When the Si³⁺→O→Ge_Si migration path of P at the (001) Si–SiO2 interface (structure B, Ge at the Si⁴⁺ position, across #10, θ(Si-O-Si) = 138°) is calculated with PET-MAD (a learned potential), the final-state energy relative to the initial state of the hop is -1.07 eV and the hopping barrier is 0.947 eV.

When C migrating along the Si⁰–Si³⁺–O path at the Si(110)/SiO2 interface (model A, entry 62, Si–Si distance 2.34 Å, Si–O–Si angle 150°) under -6.0% strain is calculated with PET-MAD (a learned potential), the final-state energy relative to the initial state of the hop is 3.32 eV and the hopping barrier is 3.52 eV.

We ran PET-MAD (a learned potential) on Ga diffusion via the O-Sc-O path around site 23 in SiO2/Si(110) interface model C (Sc on a Si⁴⁺ site, Si-O-Si bond angles of 140° and 130°) and found that its final-state energy relative to the initial state of the hop is 0.555 eV and its hopping barrier is 1.53 eV.

We ran r2SCAN (CP2K, on a learned potential's structure) on Ge hopping along CH2(for O)-Si⁴⁺-CH2(for O) at a Si(110)/SiO2 interface, model D (around 6: Si-O-Si 127° and 123°) and found that its final-state energy relative to the initial state of the hop is -0.987 eV and its hopping barrier is 0.494 eV.